First-principles data

We ran rev-vdW-DF2 on the band of the antisymmetric Ge-H stretch of GeH3 bonded to Ge (2 modes per cell) at the reacting site after the step GeH4(g) → GeH3* + H* (at the two atoms of one dimer (bare Ge and bare Ge)) on otherwise H-terminated Si(001)-2×1 (slab model with a cell area of 2.4 nm²) (remark: the product may have lower forms) and found that its intensity-weighted mean harmonic frequency is 2066 1/cm.